double perovskite LiLa2NbO6, (001) biaxial strain, ε = +1% by MACE-MPA-0 (machine-learned potential) → strain energy Es 1.175 meV/atom, mean in-plane stress σ∥ (positive = tensile) 1.388 GPa
lithium hexafluorogermanate (P-31m) by DFT-HSE06 → ΔHf -2.84 eV atom⁻¹
LaLuS3 (Cmcm) by rev-vdW-DF2 → ΔHf -2.37 eV atom⁻¹
MgYRhCu (F-43m) by DFT (LDA) → near-Fermi-level density of states (DOS, window half-width ≈ 0.2 eV) 0.590 states/eV per atom, ⟨vF⟩ 5.596 10⁵ m/s
Mg2BN2Cl (C2/c) by DFT-PBEsol → ΔHf -1.24 eV atom⁻¹
InGa3AlP5 (R3m) by AK13 → hole effective mass (harmonic mean over directions) 0.424 mₑ
titanium orthosilicate (Pmc21) by SCAN (remark: doubtful: it includes the strain energy of another functional's geometry) → ΔHf -3.08 eV atom⁻¹
CdBe4S2Se3 (Imm2), uniaxial [010] strain of +3%, laterally clamped by CAM-B3LYP → calculated direct band gap 5.997 eV
PdMn7 (Fm-3m), -3% biaxial strain in the (001) plane by HISS → calculated band-gap energy 0.00 eV
HgZn3S2Se2 (Pm) by AM05 → hole effective mass (harmonic mean over directions) 0.231 mₑ
TiRu3 (P63/mmc) by DFT-r2SCAN → lowest optical-branch frequency at the BZ center (negative for an imaginary mode) 88.14 cm^-1
Ca2Mg3InZn6 (I4mm) by PET-OMAD-S (machine-learned potential) (remark: doubtful: the cell and its end members may not have kept one structure) → CaMg2Zn3–CaIn2Zn3 mixing energy (P4/mmm endmembers as reference) -5.957 meV/atom
RbMg4P2As (P4/mmm) by DFT (LDA) → mean atomic volume 24.0 Å³ per atom
ordered CdSe0.25Te0.75 (P-4m2) by DFT-HSE06 → calculated direct band gap 1.429 eV
RhPd (P-3m1) by DFT-r2SCAN → calculated band-gap energy 0.00 eV
Ba2SiGeSe6 (C2) by WC → calculated band-gap energy 1.45 eV
Sr2As (I4/mmm) by DFT-PBEsol → mean atomic volume 31.6 Å³ per atom
Cs2MoF5 (P4/mmm) by DFT (LDA) (remark: not the ground state) → lowest optical-branch frequency at the BZ center (negative for an imaginary mode) 56.62 cm^-1
Mg2HgZn3Te6 (P3m1) by optB88-vdW (remark: doubtful: it includes the strain energy of another functional's geometry) → ΔHf -0.53 eV atom⁻¹
NiAu2 (I4/mmm) by PET-OMat-S (machine-learned potential) → ΔHf 0.04 eV atom⁻¹
Mg2Hg4Se5S (Cm), (100) biaxial strain, ε = +1.5% by r2SCAN+D4 → mean atomic volume 27.8 Å³ per atom
cesium hexabromozirconate (P-3m1) by PET-OMAD-S (machine-learned potential) → ΔHf -1.80 eV atom⁻¹; vs experiment: Cs2ZrBr6 (Fm-3m): formation enthalpy = -1665 kJ/mol (298 K)
magnesium gallium selenide (R-3m) by HSE06+D3 → mean atomic volume 24.3 Å³ per atom
Ag2CuSiTe4 (I-42m), +1% axial strain in the [001] direction by r2SCAN+SOC → mean atomic volume 28.8 Å³ per atom